First-principles data

## tetragonal TaTiNb2Zn12 (I4/mmm)
BEEF-vdW results
remark: doubtful: it includes the strain energy of another functional's geometry
energy of mixing from TaNbZn6 and TiNbZn6 in the P4/mmm structure: -3.415 meV/atom